Formula; Space group; System; Method; Spin-up minus spin-down p occupation in the atom's PAW sphere [electrons]
α-quartz SiO2; P3221; Fe on Si's site, charge -1, spin 5/2, about C2 symmetry, nucleus: O with 1 Si at 1.58 Å and 1 Fe at 1.84 Å, 1.84 Å from the atom with the most spin, mean of 2 alike; DFT-HSE06; 0.123